Calculated properties

ferroelectric Pca2_1 Hf0.5Zr0.5O2(001) film sandwiched between Ti-terminated TiN(111) electrodes under short-circuit conditions, 8 cation planes thick, ordered alloy, rock-salt TiN strained to fit the film, abrupt single-domain model, polarization counted from cubic fluorite, with La in place of all the outermost cations and 1/2 O removed for each outermost cation at its top interface, at the bottom electrode; PBEsol on r2SCAN+rVV10 geometries (remark: the same calculation in r2SCAN+rVV10 missed its lab check; sensitive to spin; includes any change in the interface's bonding); electron barrier with polarization pointing away from the electrode minus that with it pointing toward the electrode 0.50 eV